Calculated properties

BaAuSn₃ intermetallic (I4mm, #107) by PBEsol => mean density of states in a window of roughly ±0.4 eV centred on E_F 0.295 states/eV per atom
NbVNi2 (Imma) by r2SCAN+rVV10 => mean density of states in a window of roughly ±0.4 eV centred on E_F 0.781 states/eV per atom, energy relative to the composition-weighted average of NbNi and VNi in their P4/nmm forms 39.05 meV/atom
In3SnGe2Sb3 (R3) by revTPSS => mean density of states in a window of roughly ±0.4 eV centred on E_F 0.375 states/eV per atom
Hf₂VMoGa₂ intermetallic (P4̄m2, #115) by LDA => mean density of states in a window of roughly ±0.4 eV centred on E_F 0.687 states/eV per atom
calcium niobium oxide Ca₅NbO₆ (C2/m, #12), +2.4% strain along [100], no Poisson relaxation by PBEsol => mean density of states in a window of roughly ±0.4 eV centred on E_F 0.484 states/eV per atom, total energy per atom referenced to zero strain 5.302 meV/atom, uniaxial stress (+ tensile, − compressive) 5.407 GPa
ordered Mg₀.₇₅Cd₀.₂₅B₂ (P6/mmm, #191) by PBEsol => mean density of states in a window of roughly ±0.4 eV centred on E_F 0.214 states/eV per atom, G_VRH 102.3 GPa, E_VRH 251.5 GPa, elastic constant C11 420.1 GPa, elastic constant C12 75.60 GPa, elastic constant C13 40.31 GPa
Y₁₀PN (P2/m, #10), +2% (001) biaxial strain by PBEsol => mean density of states in a window of roughly ±0.4 eV centred on E_F 1.271 states/eV per atom, total energy per atom referenced to zero strain 7.995 meV/atom, mean in-plane stress σ_∥ (positive = tensile) 2.199 GPa
Rh₃ZnGa₂ intermetallic (P4/mmm, #123) by BEEF-vdW => mean density of states in a window of roughly ±0.4 eV centred on E_F 0.260 states/eV per atom
YPdAuAg (F222) by LDA => mean density of states in a window of roughly ±0.4 eV centred on E_F 0.409 states/eV per atom
SrMgAg2In2 (C2/m) by SOGGA => mean density of states in a window of roughly ±0.4 eV centred on E_F 0.416 states/eV per atom
Ag₂Au₄In intermetallic (Cm, #8) by optB86b-vdW => mean density of states in a window of roughly ±0.4 eV centred on E_F 0.283 states/eV per atom
tantalum nickel aluminum germanide Ta₂Ni₄Al₃Ge₃ (I4/mmm, #139) by AM05 => mean density of states in a window of roughly ±0.4 eV centred on E_F 0.333 states/eV per atom
Pd2Ni4ZnCd5 (I4/mmm), at 3 GPa by HSE12s => mean density of states in a window of roughly ±0.4 eV centred on E_F 0.275 states/eV per atom
Ti₂CO (P3̄m1, #164) by SCAN+rVV10 => mean density of states in a window of roughly ±0.4 eV centred on E_F 0.485 states/eV per atom
NiAg₄ intermetallic (I4/m, #87) by SCAN => mean density of states in a window of roughly ±0.4 eV centred on E_F 0.579 states/eV per atom
Hf2SnPtSe8 (P2/m), +1.2% uniaxial strain along [100] by r2SCAN+rVV10 => mean density of states in a window of roughly ±0.4 eV centred on E_F 0.219 states/eV per atom, total energy per atom referenced to zero strain 0.793 meV/atom, uniaxial stress (+ tensile, − compressive) 0.944 GPa
CaMg₂La intermetallic (Immm, #71) by HSE06 => mean density of states in a window of roughly ±0.4 eV centred on E_F 0.691 states/eV per atom
Ti₄CoCuAl₄ intermetallic (Amm2, #38) by r²SCAN => mean density of states in a window of roughly ±0.4 eV centred on E_F 0.731 states/eV per atom, maximum zone-centre vibrational frequency of the computational cell 345.9 cm-1, energy relative to the composition-weighted average of Ti₂CoAl₂ and Ti₂CuAl₂ in their I4mm forms 15.30 meV/atom
Co2Ni3Ru3 (Immm) by PBEsol => mean density of states in a window of roughly ±0.4 eV centred on E_F 1.403 states/eV per atom, spin polarisation of the electronic states near the Fermi level -6.52 %, G_VRH 129.7 GPa, E_VRH 335.1 GPa, maximum zone-centre vibrational frequency of the computational cell 256.2 cm-1, highest spin moment of any atom 1.154 μ_B
9R-barium ruthenate (R3̄m, #166), uniaxial [0001] strain of +0.8% by HSE06 => mean density of states in a window of roughly ±0.4 eV centred on E_F 0.359 states/eV per atom, total energy per atom referenced to zero strain 0.657 meV/atom, uniaxial stress (+ tensile, − compressive) 1.900 GPa
Nb₃Ru₆InGa₂ intermetallic (Immm, #71) by LDA => mean density of states in a window of roughly ±0.4 eV centred on E_F 0.183 states/eV per atom
TiNb3Ru (R3m) by PBEsol => mean density of states in a window of roughly ±0.4 eV centred on E_F 0.902 states/eV per atom, G_VRH 54.67 GPa, E_VRH 150.1 GPa, maximum zone-centre vibrational frequency of the computational cell 264.4 cm-1, energy relative to the composition-weighted average of Ti₄Ru and Nb₄Ru in their R3̄m forms 23.43 meV/atom, Poisson's ratio from the Hill-averaged bulk and shear moduli 0.373
NbTaC2 (P4mm) by r²SCAN => mean density of states in a window of roughly ±0.4 eV centred on E_F 0.303 states/eV per atom
Sc6Ir3RuTl2 (I4mm) by SG4 => mean density of states in a window of roughly ±0.4 eV centred on E_F 0.414 states/eV per atom, energy relative to the composition-weighted average of Sc₃Ru₂Tl and Sc₃Ir₂Tl in their P4/mmm forms -10.72 meV/atom